DFT results

At the DFT (PBEsol) level, Ti3MoSi2C6(100) surface [C2] (d_slab = 4.8 Å) shows a surface formation energy of 1.66 J/m2.